Calculated properties

According to GGA-PBEsol, rhombohedral CaSr7As4 (R3m, No. 160) (in the unit cell of Sr7CaP4) (remark: without LO-TO splitting) has a highest-frequency Γ mode without LO–TO splitting of 190 cm-1. According to r²SCAN, orthorhombic Bi2Zr2ZnMg (Imma, No. 74) has a density of states N(E) averaged over approximately EF ± 0.4 eV of 0.438 states/eV per atom, a frequency of the highest optical mode at Γ in the computed cell of 258.6 cm-1 and a mixing energy relative to MgZrBi and ZnZrBi in the P4/nmm structure of 12.06 meV per atom. At the LDA level, monoclinic NiRh2CoLa2 (C2/m, No. 12) shows a density of states N(E) averaged over approximately EF ± 0.2 eV of 0.808 states/eV per atom. According to PET-OMat-S+D3(BJ) (machine-learned potential), K2CdCl2Br2 (I4/mmm) (on the lattice of Rb2CdCl2Br2) has a lowest optical-branch frequency at the BZ center (negative for an imaginary mode) of 34.58 cm-1. According to r²SCAN, hexagonal Cu3Ir2Pt (P-6m2, No. 187) has a lowest optical-branch frequency at the BZ center (negative for an imaginary mode) of 40.82 cm-1. According to GGA-PBEsol, orthorhombic V2ZrO4 (Imma, No. 74) has a hole effective mass (harmonic mean over directions) of 0.441 m₀, a Hill-averaged shear modulus GH of 66.10 GPa, a VRH Young's modulus of 180.7 GPa, a maximum local spin moment of 1.710 μB and a VRH Poisson's ratio of 0.367. At the PET-OMat-S (machine-learned potential) level, orthorhombic PtSbTe (Pmn2_1, No. 31) shows a compression modulus of 90 GPa. According to GGA-PBEsol, Mg3Sn2Te5 (C2/m) has a lowest optical-branch frequency at the BZ center (negative for an imaginary mode) of 44.77 cm-1. According to r²SCAN+D3(BJ), triclinic AsP7S12 (P1, No. 1) has a mean nearest-neighbour (NN) distance of phosphorus for a coordination number of 3 of 2.136 Å. According to HSE, rhombohedral InCdAsS (R3m, No. 160) (+0.75% axial strain in the [0001] direction) has a mean transverse strain ε_trans of -0.188 %. According to MACE-MPA-0 (machine-learned potential), tetragonal Zn4TiSc3 (P4/mmm, No. 123) (remark: without LO-TO splitting) has a highest-frequency Γ mode without LO–TO splitting of 196 cm-1. According to HSE, rhombohedral Zn2Pb3S5 (R-3m, No. 166) has a calculated band gap of 0.67 eV. According to GGA-PBEsol, LiZnPSe4 (I-4) has an enthalpy of formation of -0.48 eV atom⁻¹. According to r²SCAN, K2CsOI (P4/mmm) has an enthalpy of formation of -1.44 eV atom⁻¹. According to r²SCAN, tetragonal NiIr2Ta (P4/mmm, No. 123) has a crystallographic density Dx of 18.47 g/cm^3, a mean NN distance of 2.686 Å, a unit-cell parameter a of 3.892 Å, a c lattice constant of 3.704 Å and a ⟨dNN⟩ (Ir site, 12-fold coordination) of 2.708 Å. At the vdW-DF2 level, hexagonal PtLaAs (P-6m2, No. 187) shows a Debye temperature from elastic constants of 188.8 K.